[r²SCAN+rVV10] Cd2Ag2RbCl7 [I4/mmm, No. 139]: 3p-projected electron count per Cl site in the occupied bands = 5.7, occupied Cl 3p band center relative to the valence band maximum = -3.21 eV
[r²SCAN] InRuSc3 [Fmmm, No. 69]: CIELAB lightness L* = 77, a* = 0.00, color parameter b* = 4, CIE 1976 a,b chroma = 4
[r²SCAN+U+rVV10] ZnCoTeO3Br2 [Pccn, No. 56]: dNN(Te–O) = 1.88 Å, dNN(Zn–O) = 1.94 Å, dNN(Co–O) = 2.01 Å, dNN(Zn–Br) = 2.38 Å
[r²SCAN] Ti2ZrGe [Cmcm, No. 63]: interband contribution to ε2 at 3 eV = 15, interband contribution to ε2 at 5 eV = 9.1
[r²SCAN] Mg2Pd4Cu2B [I4/mmm]: interband contribution to ε2 at 3 eV = 10, interband contribution to ε2 at 5 eV = 5.4
[HSE06] ScLaF6 [Fm-3m, No. 225]: calculated E_gap = 9.30 eV
[r²SCAN+rVV10] ScN3O9 [P21/c, No. 14]: shear modulus of elasticity = 15.9 GPa, elastic modulus = 40.8 GPa, Poisson's ratio ν = 0.28, volumetric mass density = 2.66 g/cm^3, bulk modulus under hydrostatic loading = 28.2 GPa, universal anisotropy index A^U = 1.5 [experimental value: ScN3O9 (phase not stated): density = 2.448 g/cm³]
[r²SCAN] Lu4Sr3O9 [R32, No. 155]: bulk modulus B = 126 GPa
[r²SCAN+rVV10] TlPuCl5 [C2/c]: modulus of the Pu atomic spin moment with SO coupling = 3.64 μB, net spin magnetisation including spin-orbit coupling = 3.85 μB per formula unit
[r²SCAN] Zn3Mg3Y2 [R3m, No. 160]: 4d-projected electron count per Y site in the occupied bands = 3.2, centroid of the occupied Y 4d PDOS (EF = 0) = -1.86 eV, 3d-projected electron count per Zn site in the occupied bands = 10, centroid of the occupied Zn 3d PDOS (EF = 0) = -7.42 eV
[r²SCAN] Ca2ZnAl [P4/mmm]: average Bader volume per Ca atom = 15.3 Å^3, average Bader volume per Zn atom = 32.2 Å^3, average Bader volume per Al atom = 37.9 Å^3
[r²SCAN] NpPtKS3 [Cmcm, No. 63]: E_form = -1.39 eV atom⁻¹
[r²SCAN] AuTa3C2 [P63/mmc, No. 194]: ρλ product along the least favorable axis = 20.6 ×10⁻¹⁶ Ω m²
[r²SCAN] FeNi [Pnma]: ρλ product along the least favorable axis = 13.3 ×10⁻¹⁶ Ω m², current spin polarization = 88 %
[r²SCAN+rVV10] Bi6Sn2Sr5 [Pbam, No. 55]: electronic DOS at the Fermi energy = 0.037 per eV per atom
[r²SCAN] CeTh2PuS4 [P2/m]: E_form = -2.15 eV atom⁻¹
[r²SCAN] VRhO4 [I41md, No. 109]: CBM effective mass = 1.80 m_0
[r²SCAN] MgNiRh4In2 [P4/mmm]: reflectivity at 450 nm = 56 %, reflectivity at 550 nm = 58 %, reflectivity at 633 nm = 59 %, reflectivity at 650 nm = 59 %
[r²SCAN] VCr2Si [P42/mmc]: stiffness matrix element C11 = 426 GPa, stiffness matrix element C12 = 44.7 GPa, stiffness matrix element C13 = 58.9 GPa, stiffness matrix element C33 = 364 GPa, stiffness matrix element C44 = 148 GPa, stiffness matrix element C66 = 140 GPa
[r²SCAN] AgLaAs2 [Fmm2, No. 42]: interband contribution to ε2 at 3 eV = 17, interband contribution to ε2 at 5 eV = 9.2
[r²SCAN] Cu3AgF6 [C2/m, No. 12]: stiffness matrix element C44 = 4.0 GPa, stiffness matrix element C55 = 10.8 GPa, stiffness matrix element C66 = 33.0 GPa, stiffness matrix element C15 = -20.4 GPa, stiffness matrix element C25 = -6.7 GPa, stiffness matrix element C35 = -12.3 GPa
[r²SCAN+rVV10] Cs2RuCl4F2 [I4/mmm]: average ruthenium spin moment with its induced spin polarisation included = 2 μB
[r²SCAN] Sc6SbSe2S3 [C2/m]: volume = 19.8 Å³ per atom
[r²SCAN] SnP4O11 [Cmce, No. 64]: 5s-projected electron count per Sn site in the occupied bands = 1.8, occupied Sn 5s band center relative to the valence band maximum = -2.49 eV, 5p-projected electron count per Sn site in the occupied bands = 0.9, occupied Sn 5p band center relative to the valence band maximum = -4.48 eV, 3p-projected electron count per P site in the occupied bands = 1.1, occupied P 3p band center relative to the valence band maximum = -6.75 eV
[r²SCAN] Pt3Ru4Ni2 [C2/m, No. 12]: NN Ru–Ru separation = 2.53 Å, dNN(Ni–Ru) = 2.56 Å, dNN(Ni–Pt) = 2.62 Å, dNN(Ru–Pt) = 2.69 Å
[r²SCAN+rVV10] Bi6Y5Ca [C2/m, No. 12]: average interband dielectric loss factor ε″ over the 800–2500 nm band = 13
[r²SCAN] Co2CuSnGe [Pmma]: density of states at the Fermi energy including spin-orbit interaction = 0.44 per eV per atom
[r²SCAN+U shifted to the HSE06 gap] ScCoO3 [Pnma, No. 62]: refractive index n (λ → ∞) = 2.37, optical dielectric constant = 5.61, index of refraction at 589 nm = 2.48, birefringence in the long-wavelength limit = 0.050, birefringence value (Δn) at λ = 589 nm = 0.060, Abbe number = 17
[r²SCAN] Ga3Zn6Ag2 [P-1, No. 2]: unscreened plasma energy of the conduction electrons = 7.12 eV, minimum unscreened plasma energy over polarizations = 6.10 eV, energy of the lowest plasmon mode = 12.39 eV, localized surface plasmon resonance quality factor −ε1/ε2 at 633 nm = 1.1, solar energy absorption of an opaque layer = 19 %, VLT (10 nm film) = 13 %
[r²SCAN] TiAl3N4 [Pm-3m, No. 221]: average Bader volume per Al atom = 3.4 Å^3, average Bader volume per Ti atom = 7.1 Å^3, average Bader volume per N atom = 13.0 Å^3
[r²SCAN] GaCoLa3 [C2/m, No. 12]: PDOS(EF) of lanthanum 5d orbitals per eV per atom of La = 0.68, PDOS(EF) of lanthanum 4f orbitals per eV per atom of La = 0.083, PDOS(EF) of cobalt 3d orbitals per eV per atom of Co = 0.40, PDOS(EF) of gallium 4s orbitals per eV per atom of Ga = 0.031, PDOS(EF) of gallium 4p orbitals per eV per atom of Ga = 0.38
[r²SCAN] Y3TbNa4S8 [R-3m, No. 166]: VB1–VB2 splitting = 0.00 eV